First-principles data

- Ga2V3, (100) slab, about 10 Å thick: PBEsol+DMFT long-time d-shell moment in the paramagnet (maximum over sites) 0.760 Bohr magnetons, maximum instantaneous local moment of a d shell 2.183 Bohr magnetons, m*/m_band 1.487
- K2PdS2 (Cmc21), (010) surface, 17.2 Å film: PET-MAD-S 1.6 (machine-learned potential) surface energy γ 0.62 J m⁻²
- Ga6AlCN6 (C2221), far pair: PBEsol (remark: doubtful) pair binding energy (negative = bound) -0.052 eV
- TiMo2TaSi4 (Pmm2), V substituting for Mo (next to 2 Mo, 6 Si and 4 Ta), 1 in 8: r²SCAN density of states within about 0.4 eV of the Fermi energy 0.445 states/eV per atom
- trigonal WNbSi3C5 (No. 156): WC density of states within about 0.4 eV of the Fermi energy 0.305 states/eV per atom
- AgBiW2O8 (C2/m): PBEsol cell volume per atom 13.2 Å^3/atom
- Ba3Pt7Ga2 (C2/m), Au substituting for Pt (6-fold site), 1 in 21: HSE06 density of states within about 0.4 eV of the Fermi energy 0.301 states/eV per atom
- Mg2SiO4 (Cmc21): r²SCAN+D3(BJ) theoretical width of the largest electronic gap close to EF 5.882 eV, theoretical HOMO-LUMO gap 5.882 eV; vs experiment: Mg2SiO4 (forsterite, Pnma): band gap = 7.8 eV
- tetragonal ordered TiTa0.5Nb0.5Al6 (No. 123), mercury at the aluminum position (next to 8 Al and 4 Nb), 2.08% Hg: PBEsol density of states within about 0.4 eV of the Fermi energy 0.332 states/eV per atom
- trigonal ZrCl (No. 164), two-dimensional (2D) nanosheet, 2 layers: rVV10 theoretical bandgap energy 0.00 eV
- NbTaSi, (110) slab, about 9 Å thick ({112} on the underlying tetragonal axes): HSE06 work function 3.93 eV
- tetragonal ordered TiVGe0.5Si0.5 (No. 99), tantalum at the vanadium position, 1 in 8: SG4 density of states within about 0.4 eV of the Fermi energy 0.599 states/eV per atom